IK2LaO6 [Fm-3m, cubic] by r2SCAN+rVV10 => bulk elastic modulus 119 GPa
AlCsO6Ti2 [Immm, orthorhombic] by r2SCAN+rVV10 => bulk elastic modulus 86 GPa
B4ScW [Immm, orthorhombic] by r2SCAN => bulk elastic modulus 271 GPa
C2S4Sc3Zr3 [R3m, rhombohedral] by r2SCAN => bulk elastic modulus 140 GPa
InLaPt [P-62m, hexagonal] by r2SCAN+rVV10 => bulk elastic modulus 98 GPa
AuI2Tl [I-42m, tetragonal] by r2SCAN+rVV10 => bulk elastic modulus 18 GPa
B2Cr3Mn [Fdd2, orthorhombic] by r2SCAN => bulk elastic modulus 231 GPa
Ir5V3 [Amm2, orthorhombic] by PBE => bulk elastic modulus 296 GPa
Al3BeLa [I4mm, tetragonal] by r2SCAN => bulk elastic modulus 79 GPa
TiNbCSe [P63mc], no spin by PBE => bulk elastic modulus 169 GPa
Pd4Sn [I4/m, tetragonal] by PBE => bulk elastic modulus 156 GPa
EuTe [Pm-3m] by r2SCAN => bulk elastic modulus 39 GPa [experimental value: EuTe (Fm-3m): bulk modulus 35.7 GPa (77.6 K)]
Ti6Pd2Cd [I4/mmm] by r2SCAN => bulk elastic modulus 132 GPa
B4CoMo5 [P4/m, tetragonal] by PBE => bulk elastic modulus 298 GPa
Be2Ni [Pnma, orthorhombic] by r2SCAN => bulk elastic modulus 170 GPa
Cr2ScSi6 [C222, orthorhombic] by r2SCAN => bulk elastic modulus 132 GPa
GdMo6Se8 [R-3, rhombohedral] by r2SCAN => bulk elastic modulus 78 GPa
EuIr2P2 [P4/nmm, tetragonal] by r2SCAN => bulk elastic modulus 178 GPa
Cu2DyGe2 [I4/mmm, tetragonal] by PBE => bulk elastic modulus 102 GPa
Nb5Ti3 [Im-3m, cubic] by PBE => bulk elastic modulus 144 GPa
F6K2NaTl [Fm-3m, cubic] by r2SCAN => bulk elastic modulus 44 GPa
AgPd2Te [Fm-3m, cubic] by r2SCAN+rVV10 => bulk elastic modulus 132 GPa
Be4Si2Zr3 [P-62m, hexagonal] by r2SCAN => bulk elastic modulus 137 GPa
B2CaO4 [I-4, tetragonal] by r2SCAN => bulk elastic modulus 166 GPa